crystal & symmetry & system & method & result \\
\hline
tetragonal BeHgS$_4$Zn$_2$ & I-42m, no. 121 & - & B3LYP+SOC & lowest q = 0 optical phonon frequency ν$_{opt}$ (minus sign if imaginary) 65.60 cm⁻¹ \\
rhombohedral Ba$_2$BiLaO$_6$ & R-3, no. 148 & - & DFT (PBEsol) & lowest q = 0 optical phonon frequency ν$_{opt}$ (minus sign if imaginary) 28.90 cm⁻¹; mean clamped-ion dielectric constant 4.961; static refractive index n(0) averaged over directions 2.227; birefringence (n$_e$ − n$_o$) -0.042 \\
rhombohedral MoS$_4$Ti & R3m, no. 160 & -1.6% uniaxial strain along [1-100] & r²SCAN+D3(BJ) & lowest q = 0 optical phonon frequency ν$_{opt}$ (minus sign if imaginary) 32.24 cm⁻¹ \\
orthorhombic Al$_3$Cu$_2$NiY$_2$Zr & Amm2, no. 38 & - & DFT (PBEsol) & lowest q = 0 optical phonon frequency ν$_{opt}$ (minus sign if imaginary) 115.9 cm⁻¹; EPC constant λ 0.569; electron mean free path λ (300 K) 2.991 nm \\